Simulation summary

Q: What does HSE06 give for a N-for-O substitution next to Ga on the Zn site in indium gallium zinc oxide in P2/m (Ga and Zn ordered in rows, charge +1, spin 1/2, on the O site with 2 Ga and 2 Zn at a mean 2.03 Å, about Cs symmetry, nucleus: O with 2 Ga at 1.91 Å and 1 Zn at 2.02 Å, 2.88 Å from the atom with the most spin)?
A: The ¹⁷O HFC principal value A_ii (lowest in magnitude) is -6.16 MHz, the ¹⁷O HFC principal value A_ii (second largest in magnitude) is -6.30 MHz, the principal component of A(¹⁷O) with the largest absolute value is -17.4 MHz and the core contribution to the ¹⁷O Fermi contact term is 2.71 MHz.

Task: estimate the r²SCAN+rVV10//rev-vdW-DF2 result for the elementary step CH3CC* → CH2CC* + H* on the Si-terminated (011) surface of IrSi (axes b < a < c) (remark: the same calculation in rev-vdW-DF2 missed its lab check).
Answer: transition-state energy relative to the adsorbed reactant 1.53 eV

Task: estimate the transition-state theory on r²SCAN+rVV10 (no better than guessing on published processes) result for the initial uptake of bis(diethylamino)silane after the inhibitor aniline (100 Pa; a layer with a one-molecule gap in each cell wherever it stays) on clean Mo(110) vs. amorphous SiO2 with 4.1 OH/nm² (precursor supplied at 10 Pa) (remark: this method missed its lab check on sticking probabilities; first steps on ideal surfaces, not a film's selectivity; one patch of a glass that a learned potential made; the reference surface relaxed to a lower form; the slab has a lower form; this approach missed its lab check on selectivity; uptake on Mo(110) may be too high).
Answer: log10 uptake rate on Mo(110) minus log10 uptake rate on SiO2 at 150 °C 0.3, log10 uptake rate on Mo(110) minus log10 uptake rate on SiO2 at 250 °C 1.5 and log10 uptake rate on Mo(110) minus log10 uptake rate on SiO2 at 350 °C 2.6

Task: estimate the r²SCAN+rVV10 result for monoclinic (P21/c) ZrO2 where La and Al occupy 3.12% and 3.12% of the cation sites and compensating vacancies occupy 1.56% of the O sites (fully relaxed Zr30LaAlO63 supercell, one special quasi-random structure) (remark: not checked against measurements).
Answer: one third of the trace of the optical dielectric tensor 4.82

Q: What does r²SCAN+rVV10 give for the reaction WF6 → WF5* + F* at a full inhibitor layer of acetic acid (bound by AcOH + OH* → C2H3O2* + H2O; 5.4 per nm²) on a-Al2O3 slab with 7.2 surface OH per nm² (surface cell area 1.11 nm²) (remark: not checked against measurements; one patch of a glass that a learned potential made; other bonds change too; the reference layer relaxed to a lower form; the slab has a lower form)?
A: The ΔE, separated reactants → adsorbed products is 0.13 eV.

Q: What does rev-vdW-DF2 give for RuCpEt(CO)2 adsorbed on bare TiN(100) (coverage 0.86 per nm², intact)?
A: The shortest adsorbate–surface O–Ti distance is 2.14 Å.

Task: estimate the harmonic transition-state theory on optB88-vdW//rev-vdW-DF2 result for COOH(ads) → CO2(ads) + H(ads) on the Pt(111) surface (remark: the same calculation in rev-vdW-DF2 missed its lab check on barriers).
Answer: base-10 logarithm of the forward reaction rate constant in s⁻¹ at 200 °C 8.0, base-10 logarithm of the forward reaction rate constant in s⁻¹ at 300 °C 9.1, base-10 logarithm of the forward reaction rate constant in s⁻¹ at 400 °C 9.8 and log10 of the backward rate constant in site⁻¹ s⁻¹ at 300 °C and unit coverages 5.0

Q: What does r²SCAN+rVV10 give for the removal of one surface atom as SiCl(g) on Cl-terminated Si(100)-(2×1), one Cl per dimer atom (1.18 nm² supercell) (remark: not checked against measurements; an upper bound)?
A: The energy cost of removal at the easiest site found, with any ligands abstracted from the surface is 6.22 eV.

Q: What does r²SCAN+rVV10//rev-vdW-DF2 give for the reaction MoH2Cp2(g) + 2 SiCl4(g) + 4 H2(g) → MoSi2(s) + 2 CpH(g) + 8 HCl(g) (remark: this method missed its lab check, putting depositions too far uphill)?
A: The ZPE-uncorrected reaction energy (electronic energies only) is 5.16 eV, the ΔG at 200 °C with each gas at 1 bar is 2.82 eV, the ΔG at 300 °C with each gas at 1 bar is 2.32 eV and the ΔG at 400 °C with each gas at 1 bar is 1.82 eV.

Task: estimate the transition-state theory on HSE06-D3(BJ)//r²SCAN+rVV10 result for (dimethylamino)trimethylsilane adsorbed on Cl-covered α-cristobalite SiO2(101) (Cl coverage 4.9 nm⁻²) (1.63 nm² surface unit cell, gas-phase pressure of 10 Pa) (remark: not checked against measurements).
Answer: log10 θ_eq of the intact molecule at 250 °C, neglecting reactions -8.6

Q: What does LAK on r²SCAN geometries give for an O atom (bonded to 3 In; 2.51 Å from the defect) (the lower in coupling of 2 such) at an O vacancy holding two H (charge 0; as two H on metals; the missing O was bonded to 3 In; nearest metals In at 1.7 Å, In at 2.3 Å, In at 2.3 Å, In at 3.1 Å and In at 3.6 Å) in amorphous 10:1:1 indium-gallium-zinc oxide (remark: such values missed their lab check; a learned potential made the glass)?
A: The ¹⁷O quadrupole coupling C_Q (eQV_zz/h) is 3.74 MHz.

Task: estimate the HSE06 result for an N atom (bonded to 3 Si at 1.76 to 1.78 Å; 5.5 Å into the amorphous Si3N4 from the interface) in a stack of GaN(1-100) with an overlayer of Si3N4 (remark: one small model of the interface).
Answer: q_N (IAO, ground state) -1.12 e

Task: estimate the r²SCAN+rVV10 result for Rh_Pt defect in a free-standing 1T-PtS2 monolayer (remark: such values missed their lab check).
Answer: transition level ε(+/0) measured from the VBM -0.20 eV, donor ionization energy (+/0) 2.26 eV, ε(+1/0) vs. vacuum -6.88 eV, acceptor ionization energy (0/-) 0.75 eV, transition level ε(0/-) measured down from the CBM 1.32 eV and ε(0/-1) vs. vacuum -5.93 eV

Task: estimate the a mean-field microkinetic model on RPBE//rev-vdW-DF2 (worse than guessing on published processes) result for thermal ALD of molybdenum films on Mo(110) from Mo(C6H6)2, with O3 as the second reactant (doses: 10 Pa for 2 s then 100 Pa for 10 s, with 5 s purges) (remark: this model missed its lab check; the model has no sink for the precursor's carbon, so any that stays limits growth; saturation is unsure, as dense layers rebuild the surface; near this end, the lack of growth may be false, as a ligand can't leave in the model).
Answer: lower limit of the ALD temperature window (scanned from 50 to 400 °C) 125 °C

Task: estimate the ωB97M-V//ωB97X-D3(BJ) result for the gas-phase dissociative electron attachment e⁻ + GeHMeCl → GeHMe⁻ + Cl (remark: not checked against measurements).
Answer: thermochemical threshold E_th(0 K) 2.36 eV

Q: What does PBE0-D3(BJ) on r²SCAN+rVV10 geometries give for the reaction Si-Si + H2 → Si-H + H-Si of one molecule with one Si-Si bond in hydrogenated a-Si containing 10 atomic percent hydrogen (represented by H12Si108) (at one 2.43 Å bond picked for a low product, with the attacked Si bonded to 4 Si, and the leaving Si to 4 Si at angles of 62°, 91° and 119° to the bond) (remark: a learned potential made the glass)?
A: The theoretical zone-centre energy gap of the cell prior to the molecule's arrival is 2.23 eV, the theoretical supercell band gap at Γ with the unreacted molecule nearby is 2.21 eV and the theoretical cell bandgap at the Γ point after the reaction is 2.21 eV.

Q: What does HSE06 give for a Mn-for-Ga substitution in monoclinic gallium sesquioxide (on Ga bonded to 6 O at 2.00 Å on average, magnetization 3 μB per cell at charge +1 and 4 μB per cell at charge 0)?
A: The transition level ε(+/0) measured from the VBM is 2.12 eV and the donor ionization energy (+/0) is 2.09 eV.

Task: estimate the PBEsol result for Al on W's site in a stack of amorphous HfO2 between W(110) electrodes with 6.2 more O per nm² (in the electrode's outer plane at interface 1, at a site bonded to 2 O + 6 W, 8.8×10¹³ per cm²) (remark: one site in one model; includes a wider rearrangement of the stack; not checked against measurements).
Answer: formation energy at the electrode's Fermi level (against fcc Al and bcc W) -0.98 eV

Q: What does ωB97M-V/SMD//B3LYP-D4 give for the first intermediate of Si-N bond cleavage by HF in the silicon nitride cluster model Si(NH2)3-NHSiF3 in water (3 further explicit waters, etchant at 1 mol/L, associative path; at this point: adduct)?
A: The WBI of the Si–N bond to the leaving group is 0.68, the charge of the central Si in Knizia's intrinsic atomic orbital scheme is 1.78 e, the IAO charge on the leaving N is -1.21 e and the Si-F Wiberg bond order (new bond) is 0.46.

Task: estimate the r²SCAN-D4//PBE0-D3(BJ) result for the gas-phase reaction AsBr2 → AsBr + Br.
Answer: DH_298 (bond dissociation enthalpy) 261.3 kJ/mol

Q: What does r²SCAN-D4//ωB97X-D3(BJ) give for the gas-phase ion-pair formation e⁻ + CuCp(N2) → CuCp⁻ + N2⁺ + e⁻ (remark: not checked against measurements; a structure keeps a stray imaginary mode)?
A: The thermochemical threshold E_th(0 K) is 16.10 eV.

Task: estimate the detailed balance with unit sticking on r²SCAN+rVV10//rev-vdW-DF2 result for CH3F adsorbed on Al/Ir-terminated IrAl(110) (remark: the same calculation in rev-vdW-DF2 missed its lab check on binding energies).
Answer: log10(k_d/s⁻¹) for desorption at 200 °C 11.5, log10(k_d/s⁻¹) for desorption at 300 °C 12.0 and log10(k_d/s⁻¹) for desorption at 400 °C 12.3

Q: What does transition-state theory on ωB97M(2)//PBE0-D3(BJ) give for the gas-phase reaction SeH(NEt2) → Se + HNEt2 (remark: not checked against measurements; the products need a change of spin)?
A: The log10 of the high-pressure-limit rate constant in s⁻¹ at 200 °C is -2.0, the log10 of the high-pressure-limit rate constant in s⁻¹ at 300 °C is 0.7 and the log10 of the high-pressure-limit rate constant in s⁻¹ at 400 °C is 2.6.

Q: What does r²SCAN-D4//ωB97X-D3(BJ) give for the gas-phase ligand exchange Ir(C2H4)2Cp + Al(CH3)3 → Ir(C2H4)2(CH3) + Al(CH3)2Cp (remark: not checked against measurements)?
A: The ΔH_r(T = 298 K) is 130.9 kJ/mol.

Task: estimate the ωB97X-D3(BJ) result for the bimolecular gas-phase exchange RhF6 + SiH2Cl2 → RhHF5 + SiHCl2F (remark: a species has a lower, rearranged form).
Answer: change in entropy from reactants to products at 298 K and 1 bar 45.9 J/(mol K) and zero-point vibrational energy contribution to the heat of reaction -2.3 kJ/mol

Q: What does HSE06 give for L12 ZrRh3 (after r2SCAN structural relaxation)?
A: The average Fermi velocity is 6.84 ×10⁵ m/s.

Task: estimate the ωB97M(2)//PBE0-D3(BJ) result for the gas-phase reaction W(NtBu)2H(NMe2) → W(NtBu)2 + HNMe2 (remark: not checked against measurements).
Answer: 298 K reaction enthalpy 332.6 kJ/mol

Task: estimate the PBEsol result for polar orthorhombic (Pca21) ZrO2 with Te on 12.5% of the cation sites (stress-free, one quasi-random Zr28Te4O64 cell) (remark: not checked against measurements).
Answer: lattice parameter a 5.308 Å, b 5.081 Å and unit-cell parameter c 5.085 Å

Q: What does HSE06 on r²SCAN+rVV10 geometries give for monoclinic P21/c Hf0.5Zr0.5O2 with 6.25% cation-site Ga doping and 1.56% of O sites vacant for charge compensation (+2% biaxial strain relative to the polar phase's (001) plane, lowest-energy orientation for this phase, one Hf15Zr15Ga2O63 SQS cell) (remark: not checked against measurements)?
A: The ΔE_HOMO relative to the polar Pca2_1 film, aligned at the anions is 0.07 eV and the conduction band edge relative to that of the polar Pca21 film, with levels aligned at the anions is 0.42 eV.

Q: What does r2SCAN give for a Zn atom (neighbours O at 1.93, 2.03, 2.31 and 2.31 Å; H at 1.61 Å; nearest metal In at 3.16 Å; 1.61 Å from the defect) at an O vacancy holding one H (charge -1; as H on metal; the missing O was bonded to 3 In and 1 Zn; nearest metals In at 1.9 Å, In at 2.2 Å, In at 2.2 Å, In at 2.4 Å and Zn at 2.9 Å) in amorphous In-Ga-Zn oxide (In:Ga:Zn = 4:2:3) (remark: not checked against measurements; a learned potential made the glass; it may ionize in a larger cell; metals trap two of the electrons, and in HSE06 such forms are almost never as stable as charge +1; without the cell's charged background, about 0.2 eV higher per unit of positive charge; with the core hole its sign may differ)?
A: The initial-state Zn 1s binding energy relative to the average for zinc in the defect-free film is 0.05 eV and the initial-state Zn 1s core-level binding energy shift relative to the same atom in the defect-free structure is 0.16 eV.

Task: estimate the ωB97M-V//ωB97X-D3(BJ) result for gaseous c-C3F6O (name: hexafluoropropylene oxide) (remark: not checked against measurements).
Answer: adiabatic ionisation energy to the rearranged cation 10.68 eV and adiabatic electron affinity EA_ad (anion undergoes rearrangement) 1.76 eV

Q: What does r²SCAN+rVV10 give for an isolated GeO2(100) slab of 4 cation planes built from the α-PbO2-like Pbcn phase (Miller indices referred to a 4.3 × 5.3 × 4.8 Å cell, clean surface) (remark: not checked against measurements; the k-mesh can miss a band edge)?
A: The E_vac − E_CBM(bulk) averaged over both faces is 6.46 eV.